Calculations on rhombohedral GdNi3 (R-3m, No. 166) with r2SCAN (remark: metallic, and in good metals electrons carry most of the heat) yield a Pugh's ratio B/G of 2.37, a speed of sound (longitudinal) of 4.73 km s⁻¹, a S-wave velocity VS of 2.46 km s⁻¹, an average elastic wave velocity vm of 2.75 km s⁻¹, a ΘD of 338 K and a theoretical minimum κL of 0.91 W/m·K.

With r²SCAN+rVV10, we obtain for orthorhombic calcium chloride (Pnnm, No. 58) a Pugh's ratio B/G of 2.07, a speed of sound (longitudinal) of 4.55 km s⁻¹, a S-wave velocity VS of 2.47 km s⁻¹, an average elastic wave velocity vm of 2.75 km s⁻¹, a ΘD of 272 K and a theoretical minimum κL of 0.58 W/m·K.

Calculations on MnV5(PO4)6 (P1) with r²SCAN+U yield a Pugh's ratio B/G of 3.30, a speed of sound (longitudinal) of 7.35 km s⁻¹, a S-wave velocity VS of 3.41 km s⁻¹, an average elastic wave velocity vm of 3.84 km s⁻¹, a ΘD of 500 K and a theoretical minimum κL of 1.5 W/m·K.

With r2SCAN, we obtain for triclinic CrW2TeO12 (P1, No. 1) a Pugh's ratio B/G of 0.89, a speed of sound (longitudinal) of 5.06 km s⁻¹, a S-wave velocity VS of 3.39 km s⁻¹, an average elastic wave velocity vm of 3.71 km s⁻¹, a ΘD of 481 K and a theoretical minimum κL of 1.2 W/m·K.